HSE06 on r²SCAN geometries gives an O atom (bonded to 3 In at 2.04 to 2.09 Å) in amorphous In-Ga oxide (In:Ga = 2:1) (defect-free, quenched sample 8) (remark: such values missed their lab check; a learned potential made the glass) a C_Q(¹⁷O) of 5.57 MHz.
LAK on r²SCAN geometries gives an O atom (bonded to 3 Ga; 3.40 Å from the defect) at an O vacancy (charge 0; the missing O was bonded to 1 In and 2 Ga; nearest metals Ga at 1.8 Å, In at 1.8 Å, Ga at 2.6 Å, Ga at 3.3 Å and Ga at 3.3 Å) in non-crystalline In–Ga–Zn oxide with [In]:[Ga]:[Zn] = 1:4:1 (remark: such values missed their lab check; a learned potential made the glass) a C_Q(¹⁷O) of 3.86 MHz.
r²SCAN gives an O atom (bonded to 3 In and 1 Zn at 1.97 to 2.36 Å) in non-crystalline In–Ga–Zn oxide with [In]:[Ga]:[Zn] = 2:3:1 (pristine, quenched model 6) (remark: such values missed their lab check; a learned potential made the glass) a C_Q(¹⁷O) of -1.62 MHz and an asymmetry parameter η of the electric field gradient tensor of 0.86.
r²SCAN predicts that an O atom (bonded to 4 In; 2.79 Å from the defect) at an O vacancy holding two H (charge 0; as two H on metals; the missing O was bonded to 4 In; nearest metals In at 2.1 Å, In at 2.2 Å, In at 2.5 Å, In at 2.5 Å and Ga at 3.6 Å) in non-crystalline In–Ga–Zn oxide with [In]:[Ga]:[Zn] = 3:1:2 (remark: such values missed their lab check; a learned potential made the glass) has a C_Q(¹⁷O) of -1.70 MHz and an asymmetry parameter η of the electric field gradient tensor of 0.87.
r²SCAN gives an O atom (bonded to 2 In and 2 Zn at 1.98 to 2.27 Å) in non-crystalline In–Ga–Zn oxide with [In]:[Ga]:[Zn] = 2:1:2 (pristine, quenched model 5) (remark: such values missed their lab check; a learned potential made the glass) a C_Q(¹⁷O) of 6.07 MHz and an asymmetry parameter η of the electric field gradient tensor of 0.58.
LAK on r²SCAN geometries gives an O atom (bonded to 3 In and 1 Ga; 2.85 Å from the defect) at interstitial H (charge +1; as a hydroxyl; nearest metals Ga at 2.4 Å, In at 2.6 Å, In at 2.6 Å, In at 2.7 Å and In at 2.9 Å) in amorphous InGaO_x (In/Ga = 1/1) (remark: such values missed their lab check; a learned potential made the glass) a C_Q(¹⁷O) of 2.65 MHz.
LAK on r²SCAN geometries gives an O atom (bonded to 2 Ga and 1 Zn; 3.27 Å from the defect) at an O vacancy (charge +2; the missing O was bonded to 1 Ga and 3 Zn; nearest metals Zn at 2.2 Å, Ga at 2.3 Å, Zn at 2.5 Å, Zn at 2.6 Å and Ga at 3.1 Å) in non-crystalline In–Ga–Zn oxide with [In]:[Ga]:[Zn] = 1:3:6 (remark: such values missed their lab check; a learned potential made the glass; includes a lasting rearrangement of the glass) a C_Q(¹⁷O) of 4.27 MHz.
HSE06 on r²SCAN geometries gives an O atom (bonded to 1 In and 2 Ga; 3.31 Å from the defect) at an O vacancy with two H 3.9 and 4.1 Å away (charge 0; as two H on metals; the missing O was bonded to 3 Ga; the metals nearest to the vacant site are Ga at 2.1 Å, Ga at 2.1 Å, Ga at 2.8 Å, Ga at 2.9 Å and Ga at 2.9 Å) in amorphous In-Ga oxide (In:Ga = 1:5) (remark: such values missed their lab check; a learned potential made the glass; includes a lasting rearrangement of the glass) a C_Q(¹⁷O) of 5.42 MHz.
r²SCAN predicts that an O atom (bonded to 2 Ga and 1 Zn; 2.30 Å from the defect) at an O vacancy with one H 4.0 Å away (charge +1; as H on metal; the missing O was bonded to 3 Ga; the metals nearest to the vacant site are Ga at 1.7 Å, Ga at 2.1 Å, Ga at 2.4 Å, Ga at 3.0 Å and Ga at 3.4 Å) in amorphous GaZnO_x (Ga/Zn = 5/1) (remark: such values missed their lab check; a learned potential made the glass; includes a lasting rearrangement of the glass) has a C_Q(¹⁷O) of 6.27 MHz and an asymmetry parameter η of the electric field gradient tensor of 0.34.
r²SCAN gives an O atom (bonded to 2 In and 2 Zn; 3.97 Å from the defect) at an O vacancy holding one H (charge +1; as H on metal; the missing O was bonded to 3 In and 1 Zn; nearest metals Zn at 1.8 Å, In at 2.2 Å, In at 2.3 Å, In at 2.8 Å and In at 2.9 Å) in amorphous InZnO_x (In/Zn = 1/1) (remark: such values missed their lab check; a learned potential made the glass) a C_Q(¹⁷O) of 2.75 MHz and an asymmetry parameter η of the electric field gradient tensor of 0.59.
r²SCAN gives an O atom (bonded to 1 In, 1 Ga and 1 Zn; to 2 In, 1 Ga and 1 Zn without the defect; 3.11 Å from the defect) at an O vacancy holding one H (charge -1; as H on metal; the missing O was bonded to 2 In, 1 Ga and 1 Zn; nearest metals Zn at 2.0 Å, In at 2.2 Å, In at 2.3 Å, Ga at 2.5 Å and Ga at 3.3 Å) in non-crystalline In–Ga–Zn oxide with [In]:[Ga]:[Zn] = 4:1:1 (remark: such values missed their lab check; a learned potential made the glass; it may ionize in a larger cell; metals trap two of the electrons, and in HSE06 such forms are almost never as stable as charge +1) a C_Q(¹⁷O) of 4.17 MHz and an asymmetry parameter η of the electric field gradient tensor of 0.23.
r²SCAN gives an O atom (bonded to 3 Ga; 3.62 Å from the defect) at interstitial H (charge -1; as a hydroxyl; nearest metals Ga at 2.4 Å, Ga at 2.4 Å, Ga at 2.9 Å, Ga at 3.3 Å and Ga at 3.4 Å) in amorphous form of Ga₂O₃ (remark: such values missed their lab check; a learned potential made the glass; metals trap two of the electrons; includes a lasting rearrangement of the glass) a C_Q(¹⁷O) of 5.63 MHz and an asymmetry parameter η of the electric field gradient tensor of 0.54.
HSE06 on r²SCAN geometries predicts that an O atom (bonded to 1 Ga and 2 Zn; 3.66 Å from the defect) at an O vacancy holding one H (charge +1; as H on metal; the missing O was bonded to 1 Ga and 3 Zn; nearest metals Zn at 1.7 Å, Zn at 2.0 Å, Ga at 2.1 Å, Zn at 2.9 Å and Ga at 3.4 Å) in amorphous GaZnO_x (Ga/Zn = 1/1) (remark: such values missed their lab check; a learned potential made the glass) has a C_Q(¹⁷O) of 5.52 MHz.
LAK on r²SCAN geometries gives an O atom (bonded to 1 In, 1 Ga and 1 Zn; 2.84 Å from the defect) at an O vacancy holding one H (charge -1; as H on metal; the missing O was bonded to 2 In, 1 Ga and 1 Zn; nearest metals Ga at 2.1 Å, In at 2.2 Å, Zn at 2.2 Å, In at 2.4 Å and Zn at 3.2 Å) in non-crystalline In–Ga–Zn oxide with [In]:[Ga]:[Zn] = 1:3:2 (remark: such values missed their lab check; a learned potential made the glass; it may ionize in a larger cell; metals trap two of the electrons, and in HSE06 such forms are almost never as stable as charge +1) a C_Q(¹⁷O) of 3.14 MHz.
HSE06 on r²SCAN geometries predicts that an O atom (bonded to 1 Ga and 3 Zn; 2.83 Å from the defect) at an O vacancy holding one H (charge +1; as H on metal; the missing O was bonded to 1 Ga and 2 Zn; nearest metals Ga at 1.8 Å, Zn at 1.9 Å, Zn at 2.4 Å, Zn at 3.3 Å and Zn at 3.6 Å) in amorphous GaZnO_x (Ga/Zn = 1/5) (remark: such values missed their lab check; a learned potential made the glass; the sign means little, as η is near 1) has a C_Q(¹⁷O) of -2.13 MHz.
r²SCAN predicts that an O atom (bonded to 4 Zn; 3.01 Å from the defect) at interstitial H (charge -1; as a hydroxyl; nearest metals Zn at 2.2 Å, Zn at 2.4 Å, Zn at 2.5 Å, Zn at 2.6 Å and Zn at 2.7 Å) in amorphous Ga-Zn oxide (Ga:Zn = 1:2) (remark: such values missed their lab check; a learned potential made the glass; metals trap two of the electrons, and in HSE06 such forms are almost never as stable as charge +1; includes a lasting rearrangement of the glass; the sign means little, as η is near 1) has a C_Q(¹⁷O) of -1.90 MHz and an asymmetry parameter η of the electric field gradient tensor of 0.97.